Compound, Symmetry, System, Functional, Remark, Result, observed
AgHgO, "P4/mmm, no. 123", under 2.5 GPa, r2SCAN meta-GGA, -, cell volume per atom 17.5 A^3/atom, -
PtIrSi2, "P21/m, no. 11", -, SevenNet-l3i5 (machine-learned potential), without LO-TO splitting, maximum zone-center phonon frequency (no LO-TO splitting) 399 cm-1, -
Sn2CdS3, "P-3m1, no. 164", -, DFT (PBE), -, bulk modulus B 60 GPa, -
V3PtZn8, P4/mmm, -, MACE-MPA-0 (machine-learned potential), not the ground state, bulk modulus B 130 GPa, -
Fe3Ni, "Fm-3m, no. 225", under 6 GPa, r2SCAN meta-GGA, -, DOS within ~0.2 eV of EF 0.709 states/eV per atom; ⟨vF⟩ 3.341 10⁵ m/s; spin polarization near the Fermi level -63.82 %; highest spin magnetic moment among all atomic sites 2.903 μB, -
1T-PtSe2, -, -, DFT-LDA, -, DOS within ~0.2 eV of EF 0.250 states/eV per atom; ⟨vF⟩ 4.941 10⁵ m/s, -
Sr2HfZrO6, P21/c, "+2.4% biaxial strain in the (001) plane, other dimensions held", DFT (PBE), -, calculated VBM–CBM gap 3.62 eV, -
SiGe, "R-3m, no. 166", -, DFT (PBEsol), -, bulk modulus B 81 GPa, -
CuAl3, "P-3m1, no. 164", -, DFT (PBEsol), -, a-axis length 2.794 Å; lattice constant c 8.730 Å; ρ_calc 4.065 g cm⁻³; mean nearest-neighbour distance 2.642 Å; closest interatomic contact involving copper 2.591 Å, -
Hf4ZrCN4, R3m, +1.2% uniaxial strain along [1-100], DFT (PBE), -, ⟨ε⊥⟩ -0.320 %, -
LiAgPtSn, "F-43m, no. 216", -, DFT-LDA, -, elastic stiffness constant C44 64.82 GPa; Poisson's ratio (Hill) 0.409, -
Hg5Zn3S7Se, "P3m1, no. 156", biaxially strained by -1.5% in the (11-20) plane, DFT (PBE), -, strain perpendicular to the (11-20) plane 1.708 %, -
scheelite-type AgTcO4, -, +3% uniaxial strain parallel to [001], r2SCAN meta-GGA, -, electron effective mass m* 1.32 mₑ, -
hexagonal CsMgCl3, P63/mmc, -, DFT (PBE), -, a-axis length 7.447 Å; lattice constant c 6.259 Å; ρ_calc 2.912 g cm⁻³; mean nearest-neighbour distance 2.760 Å; minimum first-shell distance around Mg 2.518 Å; distance from Mg to its farthest first-shell neighbor 2.518 Å, "a = 7.269, c = 6.187 Å (hexagonal, CsNiCl3 type, single crystal, X-ray diffraction), density = 3.07 g/cm³ (hexagonal, CsNiCl3 type, single crystal, directly measured density)"
BiFe2SbO6, Cm, "+2% biaxial strain in the (100) plane, other dimensions held", PW91, -, highest spin magnetic moment among all atomic sites 3.857 μB, -
CaSrHfTiO6, "F-43m, no. 216", -, DFT (PBE), -, ρ_calc 5.771 g cm⁻³; mean nearest-neighbour distance 2.145 Å; a-axis length 8.031 Å; mean distance between the calcium site and the 12 closest atoms 2.840 Å, -
AlInGa2As4, "P-4m2, no. 115", -2.25% uniaxial strain parallel to [110], MACE-MPA-0 (machine-learned potential), -, cell volume per atom 24.9 A^3/atom, -
CdHgSnS4, "I-4, no. 82", -, PET-OMat-S (machine-learned potential), -, isotropic shear modulus μ (Hill approximation) 14.76 GPa; E_VRH 37.38 GPa; elastic stiffness constant C11 40.34 GPa; elastic stiffness constant C12 25.67 GPa; elastic stiffness constant C13 18.45 GPa; elastic stiffness constant C33 36.50 GPa, -
rocksalt SrSe, -, -, PBE0, -, calculated VBM–CBM gap 4.13 eV, "optical gap = 3.73 eV (NaCl type, 300 K, absorption edge)"
SrSnO3, "Imma, no. 74", -, DFT (PBEsol), -, electron effective mass m* 0.35 mₑ, -
O3-NaNiO2, "R-3m, no. 166", -, DFT (PBEsol), -, a-axis length 2.953 Å; lattice constant c 15.47 Å; ρ_calc 4.848 g cm⁻³; mean nearest-neighbour distance 2.058 Å, "a = 2.96, c = 15.77 Å (rhombohedral high-temperature form, CsCl2I type, high-temperature form, stable above about 220 C, X-ray diffraction); NaNiO2 (monoclinic low-temperature form, C2/m): density = 4.72 g/cm³"
TiCoSi, P-62m, -4.5% biaxial strain in the (0001) plane, DFT (PBEsol), -, cell volume per atom 12.0 A^3/atom, -
CoNiCu2, P4mm, -, EAM (force field), -, cell volume per atom 11.4 A^3/atom, -
NiAs-type MoN, P63/mmc, -4.5% uniaxial strain along [0001], DFT (PBE), -, DOS within ~0.2 eV of EF 0.459 states/eV per atom; ⟨vF⟩ 6.799 10⁵ m/s; elastic strain energy 43.40 meV/atom; uniaxial stress (tension positive) -30.26 GPa, -
Ge2BiSb3Te8, "R3m, no. 160", biaxially strained by +0.75% in the (0001) plane, rev-vdW-DF2, -, a-axis length 4.333 Å; lattice constant c 81.97 Å; ρ_calc 6.505 g cm⁻³; mean nearest-neighbour distance 3.015 Å; minimum first-shell distance around Te 2.867 Å; distance from Te to its farthest first-shell neighbor 3.273 Å, -
Pt2HgSe3, "P-3m1, no. 164", -, DFT (PBEsol), -, DOS within ~0.4 eV of EF 0.179 states/eV per atom, -
Rb3TiF6, "I4/mmm, no. 139", -, DFT (PBE), -, net spin moment 0.10 μB per atom, -
SnGeSi4N8, Pm, -1% biaxial strain in the (001) plane, PET-OMat-S (machine-learned potential), -, "elastic strain energy 2.351 meV/atom; average in-plane normal stress (+ tensile, − compressive) -3.211 GPa", -
V2NbMoO8, "Cmmm, no. 65", biaxially strained by +1% in the (100) plane, DFT (PBE), -, cell volume per atom 11.1 A^3/atom, -
Ga2TeSe, P-6m2, P-6m2 order with 35% unlike pairs, PET-OMAD-S+D3(BJ) (machine-learned potential), -, ΔEf -0.36 eV atom⁻¹, -
Hf4NbN5, I4/mmm, +2.4% biaxial strain in the (100) plane, DFT (PBE), doubtful, DOS within ~0.2 eV of EF 0.344 states/eV per atom, -
HgZn3S3Te, "Cm, no. 8", -0.75% uniaxial strain parallel to [001], Stillinger-Weber (force field), -, cell volume per atom 23.0 A^3/atom, -